Calculations on the second intermediate in the aqueous cleavage of the B-O bond of B(OH)2-OSi(OH)3 (a cluster model of borosilicate glass) by HF (2 further explicit waters, etchant at 1 mol/L, associative path; at this point: adduct) with B3LYP-D4/C-PCM yield a B–O_LG distance (LG: leaving group) of 1.623 angstrom, a B-F bond length (entering group) of 1.408 angstrom and an angle subtended at the central atom by the added group and the leaving group of 103 °.